Q: What does DD-r2SCANH give for Al3 As4 In1 in No. 215 (+1.6% uniaxial strain along [001], other dimensions held)?
A: The computed smallest direct gap is 2.199 eV.

Task: estimate the HLE17 result for B1 H1 N2 Sr2 in No. 166 (remark: doubtful).
Answer: mean electron effective mass 2.78 electron masses

Q: What does rVV10 give for TiPtSSe3 in Pm?
A: The bulk modulus is 43 GPa.

Q: What does PET-OMAD-S (machine-learned potential) give for Pb2Hg4Se3S3 in P1?
A: The bulk modulus is 28 GPa.